{"compound": "m-HfO₂(001) on a-SiO₂", "system": "O vacancy (charge -1; spin moment 1 μB; 0.5 Å into the monoclinic HfO2 from the interface; nearest its centre are Si at 1.8 Å, Hf at 2.0 Å and Hf at 2.4 Å) in a stack", "method": "PBEsol on HSE06 geometries", "remark": "atoms' shifts narrowly missed their lab check; one small model of the interface", "defect-induced ΔE_B(O 1s) (initial state, one atom 2.8 Å from the defect center, higher of 2 distinct values there) [eV]": -0.33, "initial-state contribution to the defect-induced Si 2p binding-energy shift of an atom 2.9 Å from the defect's center [eV]": -0.58, "defect-induced O 1s XPS binding energy shift in the initial-state approximation for the one atom of the lower-valued of 2 types located 2.9 Å from the center of the defect [eV]": -0.39, "defect-induced ΔE_B(O 1s) (initial state, one atom 2.9 Å from the defect center, higher of 2 distinct values there) [eV]": -0.29, "initial-state contribution to the defect-induced O 1s binding-energy shift of an atom 3.0 Å from the defect's center [eV]": -0.21, "initial-state contribution to the defect-induced O 1s binding-energy shift of an atom 3.1 Å from the defect's center [eV]": -0.23}